First-principles data

Compound & Space group & Method & Calculated E$_g$ [eV] \\
\hline
palladium zirconium oxide (Pd$_2$ZrO$_6$) & P$\bar{3}$1m & HSE06 & 2.81 \\